| formula | space group | system | functional | result |
|---|---|---|---|---|
| LiAg2Si | Fm-3m | - | r2SCAN | mass per unit volume 6.874 g cm⁻³; average nearest-neighbor distance ⟨d_NN⟩ 2.700 angstrom; cell parameter a 6.234 angstrom; average distance from the Ag site to its 8 nearest neighbors 2.700 angstrom |
| Cu₂In₂STe₂Se | P1 | - | r2SCAN | mass per unit volume 5.696 g cm⁻³; average nearest-neighbor distance ⟨d_NN⟩ 2.443 angstrom; cell parameter a 5.942 angstrom; b 5.946 angstrom; c lattice constant 7.295 angstrom; Se–neighbour distance averaged over the 4 closest atoms 2.541 angstrom |
| CdHg₂ZnTeS₃ | Amm2 | - | r2SCAN | mass per unit volume 6.322 g cm⁻³; average nearest-neighbor distance ⟨d_NN⟩ 2.485 angstrom; cell parameter a 4.230 angstrom; b 8.366 angstrom; c lattice constant 11.92 angstrom; Te–neighbour distance averaged over the 4 closest atoms 2.697 angstrom |
| Cr4C5 | I4/m | - | r2SCAN | mass per unit volume 5.657 g cm⁻³; average nearest-neighbor distance ⟨d_NN⟩ 1.939 angstrom; cell parameter a 6.277 angstrom; c lattice constant 3.995 angstrom; average distance from the Cr site to its 6 nearest neighbors 1.997 angstrom |
| SnGe6C | Cm | - | r2SCAN | mass per unit volume 5.611 g cm⁻³; average nearest-neighbor distance ⟨d_NN⟩ 2.262 angstrom; cell parameter a 12.79 angstrom; b 3.884 angstrom; c lattice constant 6.848 angstrom; ∠(a, c) of the conventional cell 99.60 ° |
| Rh₂ZnAl | Fm3̄m | +1% [001] uniaxial strain | r2SCAN | mass per unit volume 9.337 g cm⁻³; average nearest-neighbor distance ⟨d_NN⟩ 2.583 angstrom; shortest bond length from Al to its first coordination sphere 2.583 angstrom; longest center-to-vertex distance in the Al coordination polyhedron 2.583 angstrom; mean transverse strain ε_trans -0.309 % |
| SrCuPF | P4/nmm | - | r2SCAN | mass per unit volume 4.878 g cm⁻³; average nearest-neighbor distance ⟨d_NN⟩ 2.402 angstrom; cell parameter a 4.002 angstrom; c lattice constant 8.551 angstrom; average distance from the P site to its 4 nearest neighbors 2.339 angstrom |
| La₂NbAsO₈ | I4̄m2 | - | HSE06 | mass per unit volume 5.049 g cm⁻³; average nearest-neighbor distance ⟨d_NN⟩ 1.880 angstrom; cell parameter a 7.502 angstrom; c lattice constant 6.704 angstrom; Nb–neighbour distance averaged over the 4 closest atoms 1.834 angstrom; As–neighbour distance averaged over the 4 closest atoms 1.691 angstrom |
| AgAlO₂ | I4̄2d | - | HSE06 | mass per unit volume 5.434 g cm⁻³; average nearest-neighbor distance ⟨d_NN⟩ 1.923 angstrom; cell parameter a 4.988 angstrom; c lattice constant 8.195 angstrom; average distance from the Ag site to its 4 nearest neighbors 2.409 angstrom |
| KRb₂InF₄ | Pm | - | PBEsol | mass per unit volume 3.929 g cm⁻³; average nearest-neighbor distance ⟨d_NN⟩ 2.517 angstrom; cell parameter a 5.640 angstrom; b 5.311 angstrom; c lattice constant 5.658 angstrom; ∠(a, c) of the conventional cell 91.81 ° |
| Li₅CdCu₄ | Cmmm | - | r2SCAN | mass per unit volume 4.665 g cm⁻³; average nearest-neighbor distance ⟨d_NN⟩ 2.578 angstrom; cell parameter a 3.762 angstrom; b 20.10 angstrom; c lattice constant 3.778 angstrom; average distance from the Cd site to its 12 nearest neighbors 2.907 angstrom |
| Ta₂V₂CN | Imm2 | - | r2SCAN | mass per unit volume 10.86 g cm⁻³; average nearest-neighbor distance ⟨d_NN⟩ 1.998 angstrom; cell parameter a 4.165 angstrom; b 4.268 angstrom; c lattice constant 8.428 angstrom; average distance from the V site to its 3 nearest neighbors 2.061 angstrom |
| ScAlWO₆ | P312 | - | r2SCAN | mass per unit volume 6.044 g cm⁻³; average nearest-neighbor distance ⟨d_NN⟩ 1.930 angstrom; cell parameter a 4.943 angstrom; c lattice constant 4.568 angstrom; average distance from the Sc site to its 6 nearest neighbors 2.144 angstrom |
| Na2Li2TiO4 | C2/m | - | r2SCAN | mass per unit volume 2.914 g cm⁻³; average nearest-neighbor distance ⟨d_NN⟩ 1.990 angstrom; cell parameter a 10.77 angstrom; b 3.069 angstrom; c lattice constant 7.574 angstrom; ∠(a, c) of the conventional cell 128.6 ° |
| GaAt₃ | C2/m | - | r2SCAN+D3(BJ) | mass per unit volume 7.380 g cm⁻³; average nearest-neighbor distance ⟨d_NN⟩ 2.889 angstrom; cell parameter a 7.213 angstrom; b 12.51 angstrom; c lattice constant 7.340 angstrom; ∠(a, c) of the conventional cell 108.0 ° |
| Pt₅Au | P4/mmm | - | r2SCAN | mass per unit volume 20.74 g cm⁻³; average nearest-neighbor distance ⟨d_NN⟩ 2.780 angstrom; cell parameter a 2.801 angstrom; c lattice constant 11.96 angstrom; average distance from the Au site to its 12 nearest neighbors 2.852 angstrom |